Compound  Symmetry  System  Theory  Remark  Result
a free-standing (010) film of 6 cation layers cut from polar orthorhombic (Pca21) HfO2  -  polar axis c, with 1 HF taken up on each face per 26 Å² cell  HSE06 on r²SCAN+rVV10 geometries  not checked against measurements  γ_surf (mean of both faces, relative to the crystal and free HF at 0 K) 0.5 J m⁻²; energy with respect to the bulk monoclinic (P21/c) phase and isolated HF at 0 K 214.5 meV per cation; energy of the parent bulk crystal relative to the bulk monoclinic (P21/c) phase 72.4 meV per cation; total-energy change on adsorption per HF added to the pristine slab (negative if stabilizing) -2.315 eV
free-standing (11-20) film of 3 cation layers cut from hexagonal (P-3m1) La2O3  -  indices based on a 3.9 × 3.9 × 6.1 Å unit cell, bare surfaces  r²SCAN+rVV10  not checked against measurements  γ_surf (mean of both faces) 1.3 J m⁻²; energy relative to the bulk hexagonal (P-3m1) phase 1103.7 meV per cation; vacuum-level difference ΔE_vac between the two sides (absolute value) 0.01 eV
pentamolybdenum trisilicide (Mo5Si3)  I4/mcm, No. 140  (110) facet, outer planes as cut: Si/Mo2/Si2/Mo2 at depths of 0.0/0.1/1.1/2.1 Å, axes: 9.7 × 9.7 × 4.9 Å  optB88-vdW//rev-vdW-DF2  not checked against measurements  γ_surf (at mid-range chemical potentials) 2.6 J m⁻²
unsupported (100) nanosheet comprising 6 cationic layers of m-ZrO2 (P21/c)  -  clean surface  one-shot HSE06 on r²SCAN+rVV10 orbitals and geometries  not checked against measurements  γ_surf (mean of both faces) 1.6 J m⁻²; ΔE vs. bulk monoclinic (P21/c) 468.5 meV per cation
6-cation-layer rutile (P42/mnm) TiO2(101) slab in vacuum  -  2×1 slab, +2 O (as peroxide) per surface per 50 Å² cell  LDA on r²SCAN+rVV10 geometries  not checked against measurements  γ_surf (mean of both faces, relative to the crystal and free O2 at 0 K) 1.3 J m⁻²; energy change on O2 uptake by the bare film to form peroxide, per oxygen atom added (negative if favored) -0.165 eV; vacuum-level difference ΔE_vac between the two sides (absolute value) 0.00 eV
a free-standing (110) film of 6 cation layers cut from tetragonal (P42/nmc) Hf0.5Zr0.5O2  -  indexed on a 3.6 × 3.6 × 5.2 Å cell, Hf and Zr in alternate planes, with 2 HCl taken up on each face per 26 Å² cell  r²SCAN+rVV10  not checked against measurements; it may have no barrier to the lower form; only metastable  γ_surf (mean of both faces, relative to the crystal and free HCl at 0 K) 0.0 J m⁻²; energy with respect to the bulk monoclinic (P21/c) phase and isolated HCl at 0 K 92.4 meV per cation; total-energy change on adsorption per HCl added to the pristine slab (negative if stabilizing) -1.802 eV; ΔE above the lowest-energy configuration found for the same film 88 meV per cation
Al3Ti  I4/mmm  (211) surface, outer planes as cut: Ti/Al/Al/Al at depths of 0.0/0.4/0.8/1.3 Å, axes: 3.8 × 3.8 × 8.6 Å  rev-vdW-DF2  not checked against measurements  γ_surf (at mid-range chemical potentials) 2.3 J m⁻²; γ_surf (Al-poor limit) 2.2 J m⁻²; γ_surf (Al-rich limit) 2.4 J m⁻²
a free-standing (210) film of 5 cation layers cut from rock salt (Fm-3m) MgO  -  bare  one-shot HSE06 on r²SCAN+rVV10 orbitals and geometries  not checked against measurements  γ_surf (mean of both faces) 1.8 J m⁻²; energy relative to the bulk rock salt (Fm-3m) phase 903.9 meV per cation
TiSi  Pnma  (110) surface, outer planes as cut: Ti/Si/Si/Ti at depths of 0.0/0.4/0.7/1.1 Å, axes: 6.5 × 3.6 × 5.0 Å  rev-vdW-DF2  not checked against measurements  γ_surf 2.0 J m⁻²
free-standing α-Ga2O3(01-12) slab (corundum, R-3c) with 10 cation layers  -  indices based on a 5.0 × 5.0 × 13.4 Å unit cell, bare surfaces  r²SCAN on r²SCAN+rVV10 geometries  not checked against measurements  γ_surf (mean of both faces) 1.5 J m⁻²; energy relative to the bulk β (C2/m) phase 283.5 meV per cation; energy of the crystal that it was cut from relative to the bulk β (C2/m) phase 28.6 meV per cation; vacuum-level difference ΔE_vac between the two sides (absolute value) 0.00 eV
nickel disilicide (NiSi2)  -  (223) facet, fluorite-type, no reconstruction, stepped surface with (111) terraces ending in a full Si-Ni-Si layer, edge termination ranked second in stability by PBEsol at the midpoint of the chemical potential range, minimum coordination number 5 (on Si), 1 extra Si atom per period with respect to the crystal and its terraces  RPBE on rescaled PBEsol geometries  not checked against measurements  γ_surf (chemical potentials midway between the pure elements' limits) 1.1 J m⁻²
titanium disilicide (TiSi2)  Fddd, No. 70  (111) facet, outer planes as cut: Ti/Si/Si/Si at depths of 0.0/0.3/1.3/1.5 Å, axes: 4.8 × 8.3 × 8.5 Å  RPBE//rev-vdW-DF2  not checked against measurements  γ_surf 2.0 J m⁻²